Simulation summary

HISS run on vacancy on the Si site near the interface of SiO₂ on the polar faces of 4H-polytype SiC, model 3, 4H-SiC (0001) (Si face) against SiO₂, interface 1, 0.6 Å deep on the 4H-SiC side, C_3O_1 site (remark: one site in one model; shallow levels aren't counted; the defect moves or rebonds away from this site; includes a wider rearrangement of the stack; its rebonding leaves an atom further out short of a bond; a broken-symmetry spin state) finished: equilibrium defect charge at EF − EV = 0, referenced to the 4H-SiC valence band = 2 e, stable charge state at the CBM of 4H-SiC = -3 e